Simulation summary

* V2TaC2 (R-3m, No. 166): r²SCAN-L heat of formation -0.6 eV/atom
* ZnMg5SSe2Te3 (Pm, No. 6): MACE-MPA-0 (machine-learned potential) heat of formation -1.0 eV/atom